Sn6SiS6O2 (Imm2)
functional: rVV10
remark: doubtful: the cell and its end members may not have kept one structure
ΔH_mix relative to Sn6SiO8 (F-43m) and Sn6SiS8 (F-43m): -21.60 meV atom⁻¹